Within DD-RSH-CAM, Cr on Si's site in Si2ON2 (Cmc21) (remark: this method missed its lab check on levels) is found to have a zero-phonon line (ZPL) for electron capture at q = 0 of 4.60 eV, a Franck–Condon shift for electron capture at charge 0 of 1.36 eV, an average phonon energy for electron capture in charge state 0 of 112 meV, a lower bound on the HR factor for electron capture at charge 0 of 12.1, a classical nonradiative multiphonon (NMP) barrier for electron capture in charge state 0 of 1.94 eV and a peak emission energy E$_{em}$ for electron capture at charge 0 (if radiative) of 3.24 eV.
A substitutional Mn impurity at the C site in 3C-CSi (F-43m, #216) was studied in HSE06 (remark: this method missed its lab check on levels), where its ZPL energy for hole capture by the +1 charge state equals 1.55 eV, its Franck-Condon shift d$_{FC}$ for capture of a hole by a center of charge +1 equals 0.70 eV, its average phonon energy for hole capture in charge state +1 equals 51 meV, its Huang–Rhys factor (lower bound) for hole capture in the +1 charge state equals 13.6, its classical energy barrier for hole capture by multiphonon emission at charge +1 equals 0.26 eV and its photoluminescence peak energy for radiative recombination of a valence-band hole with the defect in charge state +1 equals 0.85 eV.
Within HSE06, interstitial Zn in α-AlF3 (R-3c) (remark: a lower state may be missing; this method missed its lab check on levels) is found to have a ZPL energy for hole capture by the +1 charge state of 6.46 eV, a Franck-Condon shift d$_{FC}$ for capture of a hole by a center of charge +1 of 2.03 eV, an average phonon energy for hole capture in charge state +1 of 57 meV, a Huang–Rhys factor (lower bound) for hole capture in the +1 charge state of 35.4, a classical energy barrier for hole capture by multiphonon emission at charge +1 of 2.42 eV and a photoluminescence peak energy for radiative recombination of a valence-band hole with the defect in charge state +1 of 4.43 eV.
Within r²SCAN+rVV10 with HSE06 band edges, As on Mo's site in 2H-MoS2 (P63/mmc) (remark: this method missed its lab check on levels) is found to have a zero-phonon line (ZPL) for electron capture at q = 0 of 1.10 eV, a Franck–Condon shift for electron capture at charge 0 of 0.06 eV and a PL FWHM (300 K, electron capture, initial charge 0) of 0.13 eV.